amorphous 10:1:1 indium-gallium-zinc oxide, In atom (bonded to 5 O at 2.09 to 2.17 Å), quenched sample no. 6, free of defects
functional: LAK on r2SCAN geometries
remark: such values missed their lab check, which had only other elements; a learned potential made the glass
quadrupole coupling C_Q of ¹¹⁵In: -165 MHz

a regular As-As bond with added NH near the interface of Al2O3 on As-terminated GaAs(001), 1.0 Å into the GaAs from interface 1, the upper As-terminated (001) face of GaAs against Al2O3
functional: HISS
remark: one site in one model; one charge is only metastable; a lower structure may be missing; the passivant doesn't stay bonded at the defect; the defect moves or rebonds away from this site; the same calculation in HSE06 missed its lab check
transition level above valence band of GaAs (+1/0): -0.59 eV

the gas-phase dissociation S(NEtMe)2⁻ (in loosely held pieces) → S(NEtMe)⁻ + NEtMe
functional: ωB97M-V//ωB97X-D3(BJ)
remark: not checked against measurements; the ion is at best metastable
dissociation energy at 0 K: 0.40 eV

vapor-phase conversion of Rh(CH2CHCH2)(CO)2 and SiCl(CH3)3 into RhCl(CO)2 and Si(CH2CHCH2)(CH3)3 by exchange of ligands
functional: ωB97M-V//ωB97X-D3(BJ)
remark: not checked against measurements
transition-state enthalpy at 298 K (relative to the separated reactants, singlet path, step 1 of 2): 108.1 kJ/mol

La,Gd-codoped polar orthorhombic (Pca2_1) Hf0.5Zr0.5O2 with La on 6.25% and Gd on 6.25% of the cation sites and compensating vacancies on 3.12% of the O sites, unstressed, one Hf14Zr14La2Gd2O62 special quasi-random structure, single-domain, long axis labelled 1, positive 3 along the polarization relative to the fluorite parent phase
functional: DFT (LDA)
remark: not checked against measurements
piezoelectric constant d33: -2.8 pm/V
piezoelectric constant d31: 1.5 pm/V
piezoelectric constant d32: -2.3 pm/V
piezoelectric constant d15: 3.4 pm/V
piezoelectric constant d24: 11.5 pm/V
piezoelectric constant d33,f of a clamped film (along c): -3.06 pm/V

S in a subsurface interstitial site below the Si-terminated (011) face of RhSi in the MnP structure, axes b < a < c, 1.3 S atoms/nm², most stable site up to 2.15 Å deep
functional: rev-vdW-DF2
remark: metastable, as a structure with a displaced host atom lies over 1 eV lower
height of S above the clean surface's top atoms: -2.06 Å
distance from S to the nearest Si: 2.10 Å
distance from S to the nearest Rh: 2.20 Å
Bader charge of S: -0.76 e

4H-silicon carbide, defect pair of a scandium dopant on a silicon site and a boron dopant on a silicon site, most stable geometry for each charge state
functional: DD-r2SCAN
remark: not checked against measurements
relaxation volume (charge 0): -0.1 Å³
slope of the formation energy with tensile biaxial strain in the (001) plane (charge 0): 19 meV/%
slope of the formation energy with tensile strain under uniaxial stress along [100] (charge 0, minimum over orientations): -103 meV/%
slope of the formation energy with tensile strain under uniaxial stress along [100] (charge 0, maximum over orientations): 135 meV/%

rutile germanium dioxide [P42/mnm, No. 136], missing germanium atom, spin state with total moment 2 μB for defect charge -2 and 1 μB for defect charge -3
functional: HISS
remark: this method missed its lab check
transition level above valence band (-2/-3): 2.48 eV
transition level below conduction band (-2/-3): 2.56 eV

wurtzite ZnO [P63mc], Pt on Zn's site, charge -1, spin 1/2, about Cs symmetry, nucleus: Zn with 4 O at 1.96 to 1.97 Å, 5.02 Å from the atom with the most spin
functional: PBEsol on HSE06 geometries
quadrupole coupling eQVzz/h of ⁶⁷Zn: 1.20 MHz
net spin on the atom (in its Voronoi cell): 0.007 electrons

lone Au adatom at a step of V(110) whose edge runs along a close-packed row
functional: transition-state theory on r2SCAN+rVV10 with PBEsol's prefactor
remark: this method missed its lab check on barriers; the prefactor is assumed, and may be tenfold off
rate per path of descending the step by exchange (25 °C): 2.8e+07 s⁻¹
rate per path of descending the step by exchange (100 °C): 2.3e+08 s⁻¹
rate per path of descending the step by exchange (250 °C): 2.6e+09 s⁻¹
rate per path of descending the step by exchange (400 °C): 9.8e+09 s⁻¹

tetragonal perovskite barium titanate, platinum dopant on a titanium site
functional: r2SCAN with HSE06 band edges
remark: the perfect host is probably unstable at 0 K; not converged with the cell's size; spin-orbit coupling matters here, and is left out; less sure for a partly filled d or f shell; a charge may not be stable; the host's gap is unsure
transition level above valence band (+3/+2): 0.60 eV
transition level below conduction band (+3/+2): 2.70 eV

interstitial H near the interface of Si3N4 on the polar faces of Al0.25Ga0.75N, 2.0 Å into the Al0.25Ga0.75N from interface 2, the N face, (000-1), of Al0.25Ga0.75N against Si3N4, bonded to 1 N at charge +1, bonded to 3 Al at charge -1, Fermi level at the VBM of Al0.25Ga0.75N, against H2 molecules
functional: DFT-r2SCAN
remark: one site in one model; not checked against measurements
formation energy (charge +1): -1.21 eV
formation energy (charge 0): 2.54 eV
formation energy (charge -1): 3.91 eV

Mg-for-Si substitution at the β-Si3N4(0001)/Si-terminated CoSi2(111) CSL interface, substitutional solute on the Si sublattice at 0.7 Å from the interfacial plane, 0.49 nm² per solute, 4:1 supercell matching, rotation 0°, in-plane strain in Si3N4 of -1.2% and -1.2%
functional: DFT-r2SCAN
remark: not checked against measurements; an idealized interface, with no sites tried inside the Si3N4; depends on the coverage, as the cell is narrow
segregation energy from a substitutional site in bulk CoSi2 (negative if bound): -0.60 eV

reaction Ti(Cp)* → Ti(cyclo[CCHCHCHCH])* + H* on Si/Ti-terminated Ti5Si3(0001)
functional: RPBE//rev-vdW-DF2
remark: this method puts whole depositions too far uphill; the program warned about an electronic state
reaction energy (each species adsorbed separately): -0.17 eV

B-doped Σ27 (115)[1-10] symmetric tilt grain boundary in fcc Cu, interstitial, 1.0 solute atoms/nm²
functional: DFT-r2SCAN
remark: may depend on the cell's size
shortest B-Cu distance: 2.01 Å
Bader charge of the B solute: -0.34 e
expansion normal to the boundary, relative to the clean one: 0.04 Å

clean iridium (111) surface, ordered monolayer of the carboxylic acid C12H24O3 (R-COOH → RCOO* + ½ H2, R = 11-hydroxyundecyl), packing density 4.49 molecules/nm², 2 per supercell
functional: optB88-vdW on rev-vdW-DF2 geometries
remark: not checked against measurements; noisy by about 0.05 eV
work function of the uncoated surface: 5.77 eV